DFT results

Task: estimate the r²SCAN result for Sc2SiO5 (scandium oxyorthosilicate) (Pnnm).
Answer: electron self-trapping energy 0.64 eV, depth of the self-trapped electron's level 1.85 eV and depth of the level of an electron self-trapped on Sc 1.85 eV

Q: What does r²SCAN give for SrSn3P4O16 (P2_1)?
A: The electron self-trapping energy is 1.51 eV, the depth of the self-trapped electron's level is 3.46 eV and the depth of the level of an electron self-trapped on Sn is 3.46 eV.

Q: What does r²SCAN give for SrY4Si3O13 (P-3)?
A: The electron self-trapping energy is 0.56 eV, the depth of the self-trapped electron's level is 2.43 eV and the depth of the level of an electron self-trapped on Y is 2.43 eV.

Q: What does r²SCAN give for HgTiO3 (R3c) (remark: no self-trapped carrier was found)?
A: The electron self-trapping energy is 0.00 eV.

Q: What does r²SCAN give for TiSO6H2 (P2_1/c)?
A: The electron self-trapping energy is 0.98 eV, the depth of the self-trapped electron's level is 2.09 eV and the depth of the level of an electron self-trapped on Ti is 2.09 eV.

Task: estimate the r²SCAN result for K2TiO3 (potassium metatitanate) (Cmcm).
Answer: electron self-trapping energy 0.59 eV, depth of the self-trapped electron's level 1.57 eV and depth of the level of an electron self-trapped on Ti 1.57 eV

Task: estimate the r²SCAN result for Nb3LaO9 (C2/m) (remark: no self-trapped carrier was found).
Answer: electron self-trapping energy 0.00 eV

Task: estimate the r²SCAN result for TiAlKGeO6 (C2).
Answer: electron self-trapping energy 1.04 eV, depth of the self-trapped electron's level 2.30 eV and self-trapping energy of an electron on a metal or metalloid 1.04 eV

Task: estimate the r²SCAN result for W3Sn2K2O12 (I2_13).
Answer: electron self-trapping energy 1.06 eV, depth of the self-trapped electron's level 2.55 eV and self-trapping energy of an electron on a metal or metalloid 1.06 eV

Q: What does r²SCAN give for monoclinic aluminium niobate?
A: The electron self-trapping energy is 0.38 eV, the depth of the self-trapped electron's level is 1.21 eV and the depth of the level of an electron self-trapped on Nb is 1.21 eV.

Task: estimate the r²SCAN result for Ba3In2O6 (I4/mmm) (remark: no self-trapped carrier was found).
Answer: electron self-trapping energy 0.00 eV

Task: estimate the r²SCAN result for Li3NbO4 (lithium orthoniobate) (Pmn2_1).
Answer: electron self-trapping energy 1.01 eV, depth of the self-trapped electron's level 2.22 eV and depth of the level of an electron self-trapped on Nb 2.22 eV

Q: What does r²SCAN give for Ca3MgTi2O8 (P21/c)?
A: The electron self-trapping energy is 0.87 eV, the depth of the self-trapped electron's level is 2.09 eV and the depth of the level of an electron self-trapped on Ti is 2.09 eV.

Task: estimate the r²SCAN result for K2TiGeO5 (P4/nmm).
Answer: electron self-trapping energy 1.01 eV, depth of the self-trapped electron's level 2.11 eV and self-trapping energy of an electron on a metal or metalloid 1.01 eV

Task: estimate the r²SCAN result for ZnCdCu4Ge2O8 (P2) (remark: no self-trapped carrier was found).
Answer: electron self-trapping energy 0.00 eV

Task: estimate the r²SCAN result for Ti4Rb5O6F9 (C2/m).
Answer: electron self-trapping energy 0.84 eV, depth of the self-trapped electron's level 1.99 eV and self-trapping energy of an electron on a metal or metalloid 0.84 eV

Task: estimate the r²SCAN result for WO3 (tungsten(VI) oxide) (P6_3cm) (remark: no self-trapped carrier was found).
Answer: electron self-trapping energy 0.00 eV

Task: estimate the r²SCAN result for Ca2BiVO6 (Cmc21).
Answer: electron self-trapping energy 0.94 eV, depth of the self-trapped electron's level 1.95 eV and self-trapping energy of an electron on a metal or metalloid 0.94 eV